{"formula": "BaInFeF6", "sg": "P3m1", "xc": "PBE0", "net moment [μB per atom]": 0.56}